DFT results

NaTaF6 (Fm-3m) was studied in r2SCAN, where its electronic permittivity equals 1.80, its lowest optical vibration at Γ equals -13 cm⁻¹ and its highest vibration at Γ, with the longitudinal shift equals 705 cm⁻¹.

Within HSE06, K2Zn(CO3)2 (R-3m) is found to have a calculated band gap of 5.05 eV.